When the neutral N(i) defect in rock salt TiN [Fm-3m] (supercell of 32 atoms, under nitrogen-rich conditions) is calculated with AM05 (remark: doubtful: it includes the strain energy of another functional's geometry), the energy of formation is 4.05 eV.
We ran PBE on a (11-20) film of MgAl (about 9 Å thick ({110} on the underlying cubic axes), with Pb for the outermost Mg) and found that its work function φ is 3.76 eV.
We ran PBEsol on Si2GeN4 [P21/m] and found that its excess enthalpy over a mechanical mixture of P63/m Si3N4 and P63/m Ge3N4 is 7.102 meV atom⁻¹.
We ran r2SCAN on the (11-20) surface of ordered In0.4Ga0.4Al0.2As [R3m] (film thickness 6.3 Å) and found that its calculated E_g is 0.68 eV.